Within PBE0-D3(BJ)//ωB97X-D3(BJ), gaseous InH3(NHMe2) (name: (dimethylamine)trihydridoindium) (remark: not checked against measurements; the ion is at best metastable) is found to have a vertical detachment energy of the anion (weakly bound fragments) of 1.46 eV.
Within r2SCAN+rVV10, the etch step (*O)3Si(OH) + H2O(g) + NH3(g) → (*O)2Si(OH)2 + *OH + NH3(g) (H2O breaking the Si-O back bond, with NH3 as the proton's relay) on a-SiO2 (4.1 OH/nm²) (initial coordination shell of the reacting Si: 4 O at 1.59, 1.62, 1.64 and 1.65 Å, scissile bond 1.62 Å, supercell area 1.45 nm²) (remark: one patch of a glass that a learned potential made; one site of one small amorphous model; the surface is metastable, as it has a lower form) is found to have an outward surface dipole change per cell from before to after the step, with any gas-phase product removed of 0.03 e Å.
Within LDA on r2SCAN+rVV10 geometries, a freestanding (-111)-oriented monoclinic ZrO2 (P21/c) thin film with a thickness of 6 cation layers (bare, doped with 1 Si for Zr per 44 Å² cell, dopants in the second cation layer) (remark: the same calculation in r2SCAN+rVV10 missed its lab check) is found to have a segregation energy, E(Si at this site) − E(Si at slab center) of -0.169 eV per Si.
a rutile TiO2 supercell (16 formula units) containing 1 oxygen vacancy and 2 Al substituting for Ti (pseudomorphic (101) film on SnO2, lowest-energy arrangement identified, space group P1, parent rutile axes, single-domain constant-strain response at 0 K) was studied in DFT (LDA) (remark: the same calculation in r2SCAN+rVV10 missed its lab check; the rutile cell can't hold a distortion that may lower it; for one orientation of the dopants; undoped rutile TiO2 comes out much too soft), where its orientationally averaged static dielectric constant equals 107, its out-of-plane static dielectric constant equals 80.9, its static dielectric constant along a equals 117, its static dielectric constant along b equals 108 and its ε_c(0) equals 96.9.